Simulation summary

RPBE//rev-vdW-DF2 predicts that adsorbed NH on Mo(111) (remark: the same calculation in rev-vdW-DF2 missed its lab check) has a ΔE_f [NH₃(g)/H₂(g) reference] of -0.33 eV. HSE06-D3(BJ)//r2SCAN+rVV10 gives MoOF4 adsorbed on a full inhibitor layer of aniline (bound by aniline + OH* → C6H6N* + H2O; 4.5 per nm²), less one molecule per cell, on OH-terminated amorphous Al₂O₃ (7.2 OH nm⁻²) (1.11 nm² cell) (remark: not checked against measurements; its electronic state is in doubt; one patch of a glass that a learned potential made; the adsorbed precursor has a lower state, perhaps behind a barrier; the slab has a lower form) a molecular adsorption energy (negative if bound) of -1.05 eV. r2SCAN ΔSCF on r2SCAN+rVV10 geometries predicts that a C atom (bonded to O and Ru, and to Cu of the surface; one of 2 alike) of intact adsorbed tricarbonyl(1,3-cyclohexadiene)ruthenium on adsorbate-free Cu(111) (coverage 1.14 per nm²) (remark: not checked against measurements; at best metastable, as a reacted form is lower) has a core-level C 1s binding-energy shift (relative to C bonded to O and Ru in gaseous Ru(chd)(CO)3, after adding the adsorbate-free surface's work function) of -2.22 eV, an initial-state part of the C 1s shift (relative to C bonded to O and Ru in gaseous Ru(chd)(CO)3, after adding the adsorbate-free surface's work function) of 1.01 eV and a final-state (screening) part of the C 1s shift (relative to C bonded to O and Ru in gaseous Ru(chd)(CO)3, after adding the adsorbate-free surface's work function) of -3.23 eV. rev-vdW-DF2 gives MoAl5 (P6322) a relative energy of a competing R3̄c phase (this structure = 0) of 0.006 eV/atom and a relative energy of a competing P321 phase (this structure = 0) of 0.004 eV/atom. optB88-vdW//rev-vdW-DF2 gives the reaction Co(CO)₄(g) + 4 SiH₃Cl(g) → CoSi₂(s) + 2 SiCl₂(g) + 4 CO(g) + 6 H₂(g) (remark: this method missed its lab check, putting depositions too far uphill) an electronic energy change of the reaction, ΔE of 3.48 eV, a reaction free energy at 200 °C with each gas at 1 bar of -1.02 eV, a reaction free energy at 300 °C with each gas at 1 bar of -1.85 eV and a reaction free energy at 400 °C with each gas at 1 bar of -2.69 eV. LDA gives Ti-doped tetragonal Hf₀.₅Zr₀.₅O₂ (P42/nmc) with 6.25% of the cation sites substituted (clamped to the polar phase's (111) plane at +2% biaxial strain, in its own lowest orientation, one quasi-random Hf15Zr15Ti2O64 cell) (remark: the same calculation in r2SCAN+rVV10 missed its lab check; the tetragonal cell is distorted, and is tetragonal only on average) a ΔE relative to the polar Pca2_1 film of 12.6 meV per formula unit. rev-vdW-DF2 predicts that an ordered monolayer of the phosphonic acid C4H11O3P (R-PO(OH)2 → RPO3H* + ½ H2, R = butyl) on clean TiN(100) surface (4.48 molecules per nm², 2 per cell) (remark: this kind of calculation missed its lab check; such changes were mostly too negative) has a WF shift vs. uncoated substrate of 0.37 eV. r²SCAN predicts that Sn-doped GaN (P63mc, 2.08% of Ga sites substituted, 9.2×10²⁰ cm⁻³) (periodic array of neutral dopants, at the undoped r2SCAN lattice, site symmetry 3m) (remark: not checked against measurements) has a mean radius R_1 of the first coordination shell of Sn of 2.058 Å, a shortest nearest-neighbour bond length at the tin atom of 2.055 Å, a longest Sn nearest-neighbor bond length of 2.067 Å, a shift of Sn away from its nominal lattice site of 0.00 Å and an average bond length of the replaced host atom before doping of 1.948 Å. HSE06 on r2SCAN geometries predicts that an O vacancy (charge +1) in amorphous oxide with a metal composition of In:Ga:Zn = 5:1:3 (remark: not checked against measurements; a learned potential made the glass; such forms are almost never the stable ones; most sites may ionize in a larger cell; some sites aren't minima in HSE06; some sites ionize in HSE06) has a site-averaged root-mean-square width of the overall ESR hyperfine envelope from In, Ga and H nuclei (15 sites) of 182.0 mT, a minimum standard deviation of the full EPR spectrum due to In, Ga and H hyperfine coupling among 15 sites of 22.6 mT, an rms width of the whole ESR spectrum from In, Ga and H hyperfine splittings (largest of 15 sites) of 455.2 mT and a 1σ scatter over 15 sites in the square root of the second central moment of the full ESR spectrum from In, Ga and H hyperfine splittings of 137.9 mT. rev-vdW-DF2//r2SCAN+rVV10 predicts that the ligand transfer F* + Ga(CH3)3 → CH3* + GaF(CH3)2, which hands CH3 to a top Si atom (originally bonded to 3 O and 1 F) on (101) surface of α-cristobalite SiO₂ with 4.9 F/nm² (1.63 nm² cell) (remark: r2SCAN+rVV10 missed its lab check on barriers) has an E_a from the adsorbed state of 0.98 eV, an E_TS − E_separated reactants of 0.66 eV, a transition-state energy relative to the adsorbed products of 0.92 eV and an effective activation energy E_a,eff (largest uphill climb from any state to a later one, desorption included) of 0.98 eV. r2SCAN on PBEsol geometries predicts that randomly placed interstitial C atoms in Al3Sc (Pm-3m) (2.9 per 100 lattice sites) has an estimated relative weight of Sc states in the Fermi-level PDOS of 66 %, an estimated relative weight of Al states in the Fermi-level PDOS of 32 % and an estimated relative weight of C states in the Fermi-level PDOS of 2 %. RPBE//rev-vdW-DF2 gives splitting of chemisorbed NH₂ into adsorbed NH and a hydrogen adatom on Al-terminated Al₃Ta(110) a reaction barrier measured from the adsorbed reactant of 1.54 eV. r²SCAN gives an H atom (of a hydroxyl; nearest O at 0.967 and 2.02 Å; its O has In at 2.15 Å (which has 6 O), In at 2.27 Å (5 O)) at interstitial H (charge -1; as a hydroxyl; nearest metals In at 2.5 Å, In at 2.7 Å, In at 2.7 Å, In at 2.7 Å and In at 2.8 Å) in amorphous indium gallium oxide with an atomic In:Ga ratio of 3:1 (remark: such values missed their lab check, which had only other elements; a learned potential made the glass; it may ionize in a larger cell; metals trap two of the electrons, and in HSE06 such forms are almost never as stable as charge +1) a ²H NMR quadrupolar coupling parameter C_Q of 0.292 MHz and an EFG asymmetry parameter η of 0.07. rev-vdW-DF2 gives the band of the Si-H stretch of SiH2 bonded to Cl and Ge (2 modes per cell) at the reacting site after the step SiH2Cl2(g) → SiH2Cl* + Cl* (at neighbouring atoms of two dimers in one row (bare Ge and bare Ge)) on Si(001)-(2×1) surface terminated with hydrogen except at the reaction site (2.4 nm² cell) (remark: not checked against measurements; the product may have lower forms) an IR band intensity per simulation cell (electric field along the surface normal) of 19 km/mol. HSE06 on r2SCAN+rVV10 geometries gives monoclinic P21/c ZrO₂ doped with 6.25% Ce on the cation sites (clamped to the polar phase's (111) plane at -3% biaxial strain, in its own lowest orientation, one quasi-random Zr30Ce2O64 cell) (remark: not checked against measurements) a highest occupied energy level vs. that of the ferroelectric Pca2_1 film, aligned on the anions of -0.09 eV and a CBM position referenced to the CBM of the polar Pca21 film, using anion alignment of -0.08 eV. GGA-PBEsol predicts that a free-standing [0001] NW (diameter 0.45 nm) of Co (cobalt metal) (No. 194) (6 atoms per repeat) (remark: not checked against measurements) has a per-atom excess energy E_exc vs. bulk (0 K) of 1.767 eV/atom and an energy relative to bulk, normalised to the nominal surface area (T = 0 K) of 3.06 J/m². HSE06 on r2SCAN geometries gives an O atom (bonded to 2 Ga and 1 Zn at 1.83 to 2.24 Å) in amorphous oxide with a metal composition of In:Ga:Zn = 2:3:1 (defect-free, quenched sample 2) (remark: such values missed their lab check; a learned potential made the glass) a nuclear quadrupole coupling constant C_Q of ¹⁷O of 5.18 MHz. ωB97X-D3(BJ) gives the product-side complex in the gas-phase protolytic ligand exchange CoCl₂ + HI → CoClI + HCl (quartet) an entropy difference ΔS vs. free reactants (298 K, 1 bar) of -103.0 J/(mol K), a Hirshfeld charge of the first reactant fragment of 0.06 e and a fragment spin population of reactant 1 of 2.85. B3LYP-D4/C-PCM predicts that the aqueous oxidation of the Si-Si bond of SiH2-SiH2 in the ring SiH2(SiH2)3 (a cluster model of amorphous silicon) by peracetic acid (3 further explicit waters, etchant at 1 mol/L, multistep oxidation) (remark: this method missed its lab check) has a ΔG(lower → upper point) at T = 25 °C using the barrier-determining pair from ωB97M-V of 89.3 kJ mol⁻¹. transition-state theory on optB88-vdW//r2SCAN+rVV10 gives tetrakis(dimethylamido)hafnium adsorbed on a full inhibitor layer of butanethiol (bound by BuSH + OH* → C4H9S* + H2O; 5.2 per nm²) on OH-terminated amorphous InGaZnO₄ (6.9 OH nm⁻²) (1.16 nm² cell) (remark: not checked against measurements; one patch of a glass that a learned potential made; the slab has a lower form; with estimated vibrations) a common logarithm of k_des in s⁻¹ for the molecularly adsorbed species leaving intact at 150 °C of 8.2, a common logarithm of k_des in s⁻¹ for the molecularly adsorbed species leaving intact at 250 °C of 10.3 and a common logarithm of k_des in s⁻¹ for the molecularly adsorbed species leaving intact at 350 °C of 11.7. HSE06+rVV10 on r2SCAN+rVV10 geometries predicts that one ruthenium atom on an unsupported, defect-free monolayer of 1T-SnS₂ (where it lands, in a periodic sheet of 48 atoms) has a highest occupied level relative to vacuum on the atom side of -5.92 eV and an E_LUMO vs. vacuum level on the side with the atom of -5.03 eV. LDA on r2SCAN+rVV10 geometries predicts that a free-standing (010) film of 10 cation layers cut from β (C2/m) Ga2O3 (indexed on a 12.2 × 3.0 × 5.8 Å cell, with 3 HF taken up on each face per 69 Å² cell) (remark: not checked against measurements) has a surface energy σ (mean of both faces, relative to the crystal and free HF at 0 K) of 0.13 J/m², an energy relative to the bulk β (C2/m) phase and free HF at 0 K of 28.2 meV per cation and an E_ads per HF on the clean slab (negative if exothermic) of -2.139 eV. harmonic transition-state theory on rev-vdW-DF2 gives SiHI* dissociation to SiI* and H* on NiSi(010) with mixed Ni/Si termination (indexed with b < a < c) (remark: this method missed its lab check on barriers) a log10 of the rate constant of the forward reaction in s⁻¹ at 200 °C of 9.4, a log10 of the rate constant of the forward reaction in s⁻¹ at 300 °C of 10.1, a log10 of the rate constant of the forward reaction in s⁻¹ at 400 °C of 10.6 and a log10 k_b (s⁻¹ per site, unit coverages) at 300 °C of 7.7. ωB97X-D3(BJ) gives gaseous S(O)H2⁺ (doublet, cation of: dihydridooxosulfur) a harmonic frequency 1 of 6 (lowest to highest) of 669 1/cm, a harmonic frequency 2 of 6 (lowest to highest) of 934 1/cm, a harmonic frequency 3 of 6 (lowest to highest) of 1066 1/cm, a harmonic frequency 4 of 6 (lowest to highest) of 1228 1/cm, a harmonic frequency 5 of 6 (lowest to highest) of 2551 1/cm and a harmonic frequency 6 of 6 (lowest to highest) of 2592 1/cm. r²SCAN gives an O atom (neighbours Zn at 1.95 Å (which has 5 O), In at 2.09 Å (4 O), In at 2.21 Å (6 O); 2.86 Å from the defect) at an O vacancy (charge +1; the missing O was bonded to 3 In and 1 Zn; nearest metals In at 2.2 Å, In at 2.2 Å, Zn at 2.7 Å, In at 2.8 Å and Zn at 3.7 Å) in amorphous oxide with a metal composition of In:Ga:Zn = 10:1:1 (remark: a learned potential made the glass; this form is never the stable one in HSE06) a spin-up minus spin-down s-electron count in the atomic PAW sphere of 0.008 electrons and a p-projected spin density integrated over the atomic PAW sphere of 0.097 electrons. r2SCAN+rVV10 predicts that initially clean amorphous HfO₂ after adsorption of 7.5 HCl/nm² (1.20 nm² cell) (remark: a rebuilt layer, which a real surface needn't reach; one patch of a glass that a learned potential made) has a shift of the vacuum level from the unmodified surface, relative to the potential deep in the slab of -0.29 eV. PBEsol on r2SCAN+rVV10 geometries gives TiO₂ in the rutile structure with Al on 1 of the Ti sites and H on 1 of the interstitial sites in 8 formula units (lowest arrangement found, stress-free, space group P1, the ideal rutile cell's axes a ≤ b) (remark: this method missed its lab check) a clamped-ion permittivity ε_∞,a of 6.41, a clamped-ion permittivity along the b axis of 6.50 and an optical permittivity ε_∞ along c of 7.49. ωB97M-V//ωB97X-D3(BJ) predicts that the gas-phase dissociation GeH2(OMe2) → GeH(OMe2) + H (remark: not checked against measurements) has a 0 K bond dissociation energy of 3.00 eV. rev-vdW-DF2 gives Ti(OiPr)4 adsorbed on bare C54-TiSi2(001) (coverage 0.64 per nm², intact) (remark: the thin slab distorts; the surface is metastable, as it has a lower form) a shortest O(adsorbate)-Ti(surface) bond length of 1.96 Å. HSE06 on r2SCAN+rVV10 geometries predicts that a bilayer of H-MoSTe (S-Mo-Te from the bottom) on MoSe2 in AbA BcB stacking (sites lettered from the bottom, anions in capitals, strained to a common lattice) (remark: not checked against measurements) has a Γ-point valence band edge referenced to the upper vacuum level of -4.012 eV, a proportion of the valence-band-edge state localised in layer 1 from the bottom of 56 %, a proportion of the valence-band-edge state localised in layer 2 from the bottom of 44 %, an E_C − E_vac,top at 0.56 of the Γ→K path of -3.131 eV, a contribution of layer 1 from the bottom to the conduction band minimum of 2 % and a contribution of layer 2 from the bottom to the conduction band minimum of 98 %. LDA predicts that a perovskite-type SrTiO₃/CaZrO₃ superlattice with (001) interfaces (1 and 1 cation planes in turn, stress-free, space group Pc, pseudocubic axes a ≤ b) (remark: not checked against measurements) has a lattice parameter a of 3.920 Å, a lattice constant b of 3.920 Å, a lattice parameter c of 3.916 Å, a V per formula unit of 60.17 Å³, a mean interoctahedral B–X–B bond angle of 154.0 degrees and a maximum deviation from 90° of the angles between lattice vectors of 0.6 degrees. PBEsol ΔSCF on r2SCAN+rVV10 geometries predicts that an As atom (bonded to 3 H, and to Ir of the surface) of intact adsorbed AsH3 on bare Ir(111) (coverage 0.98 per nm²) (remark: not checked against measurements; at best metastable, as a reacted form is lower) has a ΔE_B(As 3d5/2) relative to As bound to 3 H in AsH₃(g), with the adsorbate-free work function φ added to the Fermi-referenced E_B of -0.76 eV.